Q: What does RPBE//r2SCAN+rVV10 give for the reaction O-H* + WF6 → O-WF5* + HF (first ligand exchange) on hydroxylated w-ZnO(10-10) (3.0 terminal OH, 3.0 bridging OH and 3.0 H2O per nm²) (periodic surface cell, 1.34 nm²) (remark: r2SCAN+rVV10 missed its lab check on barriers; other bonds change too)?
A: The activation barrier (from the adsorbed state) is 0.71 eV, the transition-state energy (relative to the separated reactants) is 0.47 eV, the reverse barrier (from the adsorbed products) is 0.58 eV and the overall barrier (largest rise from any state to a later one, desorption included) is 0.71 eV.